optB88-vdW gives monoclinic C10H8I2N2Pt (C2/c, monoclinic) (at 2 GPa) (remark: doubtful) a mean electron effective mass of 2.49 m_e.
r2SCAN predicts that orthorhombic TiVO4 (Pmc21, orthorhombic) has a volume of 11.0 Å³/atom.
LDA predicts that tetragonal CoAg2Cu2 (I4/mmm, tetragonal) has a net magnetic moment of 0.28 μB/atom.
r2SCAN predicts that tetragonal Na3NbO8 (I-42m, tetragonal) has a density of 3.286 g/cm³, a mean distance to the nearest neighbour of 1.749 Å, a lattice constant a of 6.165 Å and a mean distance from the Na site to its first shell of neighbours of 2.684 Å.
PBEsol gives rhombohedral Li6MoO6 (R-3, rhombohedral) a formation energy of -2.10 eV/atom.
LDA predicts that orthorhombic Fe2TlTe3 (Cmcm, orthorhombic) has a net magnetic moment of 0.54 μB/atom.
PET-OMat-S (machine-learned potential) gives rhombohedral InGaZnO4 (R3m, rhombohedral) (biaxially strained by +3% in the (11-20) plane, cell otherwise fixed) an energy relative to the unstrained cell of 21.73 meV/atom and a mean in-plane stress, positive in tension of 8.927 GPa.
LDA+SOC predicts that cubic CoCuP (F-43m, cubic) (in the unit cell of CoCuAs) has a net magnetic moment of 0.00 μB/atom.